First-principles data

| formula | symmetry | system | functional | remark | result |
|---|---|---|---|---|---|
| BaAu2InSn (110) surface | P4/nmm, tetragonal | film 4.9 angstroms in thickness | r2SCAN | - | mean distance to the nearest neighbour 2.872 Å; distance between the film's outermost nuclei 3.102 Å; shortest distance between two atoms 2.719 Å |
| Bi2Sb4SeTe8 | C2/m | - | PBEsol+D3(BJ) | doubtful: it includes the strain energy of another functional's geometry | formation energy -0.13 eV/atom |
| SnZrO3 | R-3 | sheet, 2 layers | rVV10 | - | cleavage energy 0.33 J/m2 |
| MgLaIr2Ge2 | P-3m1 | (10-10) surface, 3.7 Å film | HSE06 | doubtful | work function 4.67 eV |
| Mg2C (111) surface | Fm-3m, cubic | film 18.8 angstroms in thickness | HSE06 | - | theoretical smallest direct gap 1.506 eV |
| Zr6CuTe2 | P31m, trigonal | S atom occupying a Te lattice site, substituted fraction x = 1/12 | r2SCAN+SOC | - | density of states within about 0.4 eV of the Fermi level 0.613 states/eV per atom |
| Mg3La3Ir2Au | P31m, trigonal | neutral La monovacancy, 27 atoms/cell | HISS | - | density of states within about 0.4 eV of the Fermi level 0.453 states/eV per atom |
| Ba2MgS2I2 (100) surface | I4/mmm, tetragonal | film 5.0 angstroms in thickness | HSE06 | - | theoretical band gap 3.88 eV |
| HfTaVSi6 | P2 | Nb substituting for Ta, 1 in 4 | r2SCAN | - | lattice constant a 4.733 Å; lattice constant b 6.553 Å; lattice constant c 4.778 Å; mean distance from the doped site to its 10 nearest neighbours 2.700 Å; change in volume per atom 0.107 % |
| Cd2Ge2As3P | C2, monoclinic | - | HSE06 | - | onset of strong absorption (10 per μm) 1.998 eV; reflectance at 589 nm 42.25 %; refractive index at 589 nm 4.565; extinction coefficient at 589 nm 0.805; refractive index at 193 nm 1.617; extinction coefficient at 193 nm 2.538 |
| TiAl3-type Pd3In | I4/mmm | Mg substituting for In, 1 in 8 | r2SCAN | - | density of states within about 0.4 eV of the Fermi level 0.519 states/eV per atom |
| Sr3Rh7Cu2 | C2/m | neutral Rh vacancy (7-fold site), 36-atom cell, from the pure elements | HSE06 | doubtful: it includes the strain energy of another functional's geometry | formation energy 1.12 eV |
| InAu | Pm-3m, cubic | - | r2SCAN | - | volume 20.7 Å³/atom |
| Zr5In2Sn | I4/mcm, tetragonal | Ge atom occupying an In lattice site, substituted fraction x = 1/8 | r2SCAN | - | substitution energy -1.51 eV |
| SrCF (010) surface | C2/m, monoclinic | film 10.2 angstroms in thickness | r2SCAN+rVV10 | - | electron affinity 1.08 eV |
| stannite Cu2HgSiTe4 | I-42m, tetragonal | Sb atom occupying a Si lattice site, substituted fraction x = 1/5 | r2SCAN | - | lattice constant a 6.183 Å; lattice constant c 11.97 Å; mean distance from the doped site to its 4 nearest neighbours 2.860 Å; change in volume per atom 2.161 % |
| CsScGeBr6 (11-20) surface | P312, trigonal | film 14.0 angstroms in thickness | PBEsol | - | surface energy 0.13 J/m2 |
| TaNb3Mo4 | Pmmm, orthorhombic | neutral Nb monovacancy (site 1 of 2), 32 atoms per supercell, pure elements as reference | r2SCAN+SOC | doubtful: it includes the strain energy of another functional's geometry | formation energy 4.79 eV |
| Ti3ZnC2 | P63/mmc | Zr substituting for Ti (3-fold site), 1 in 24 | SevenNet-0 (machine-learned potential) | - | substitution energy 0.49 eV |
| MgHg2Te3 | Cc | (010) surface, 13.7 Å film | MS-B86bl | - | ionization potential 5.03 eV |
| BaMgRu2O8 | I-4, tetragonal | - | PBEsol | doubtful: the cell and its end members may not have kept one structure | energy of mixing from BaRuO4 and MgRuO4 in the I41/a structure 90.30 meV/atom |
| Ga7P3As2Sb2 | Cm, monoclinic | N atom occupying a P lattice site (site 1 of 3), substituted fraction x = 1/9 | r2SCAN | - | lattice constant a 6.934 Å; lattice constant b 4.003 Å; lattice constant c 23.09 Å; mean distance from the doped site to its 4 nearest neighbours 2.086 Å; change in volume per atom -2.344 % |
| Hg5SSeTe3 | Cm, monoclinic | neutral S antisite on the Te site (site 2 of 3), 30 atoms per supercell, pure elements as reference | PBEsol | - | formation energy -0.02 eV |
| Ca2ScBiO6 | P21/c | - | HISS | - | theoretical widest gap near the Fermi level 4.462 eV; theoretical gap between filled and empty levels 4.462 eV |